Computed values

| crystal | space group | case | method | remark | result |
|---|---|---|---|---|---|
| ScHf3O | No. 221 | - | r2SCAN | - | enthalpy of formation -1.05 eV/atom |
| Zr2V3Ru | No. 194 | - | r2SCAN | - | crystal density 7.32 g/cc; energy above the convex hull of competing phases 11 meV atom⁻¹; cohesion energy 5.55 eV/atom; density of states at the Fermi level 0.74 per eV per atom |
| Ag2SiS3 | P21/c | - | r2SCAN | - | enthalpy of formation -0.47 eV/atom |
| Ag2HgSiTe2Se2 | No. 5 | Bi replacing Te | the study of a defect (r2SCAN+rVV10, against HSE06's band edges) | - | defect formation energy at mid-gap under the most favorable growth conditions 1.21 eV |
| Fe3NiN | No. 221 | - | r2SCAN | - | bulk modulus B_0 205 GPa |
| CuZn3InS5 | No. 1 | - | r2SCAN+rVV10 | - | crystal density 4.45 g/cc; energy above the convex hull of competing phases 11 meV atom⁻¹; cohesion energy 3.55 eV/atom |
| double perovskite Ca2ScTaO6 | - | (11-3) surface | PBEsol | - | surface energy σ 1.33 J m⁻² |
| NiZrTe2 | No. 64 | - | r2SCAN+rVV10 | - | interlayer sliding barrier 3.68 meV/Å^2; barrier height for layer gliding (at the higher-barrier gap where there are two) 3.68 meV/Å^2 |
| Th2Al3Si4 | Cmce | (101) surface | RPBE | on (101), next to Si and Th | activation barrier E_a for N2(ads) dissociation calculated with the RPBE functional 0.33 eV; final-state energy E_FS for N2 dissociation (adjacent fragments, RPBE) -1.70 eV |
| In18Mo2TeO36 | No. 147 | - | HSE06 | - | cell volume per atom 12.2 A^3/atom |
| GaSi64 | No. 215 | - | r2SCAN | - | enthalpy of formation 0.05 eV/atom |
| Mg2CdO3 | No. 164 | - | r2SCAN | - | enthalpy of formation -2.36 eV/atom |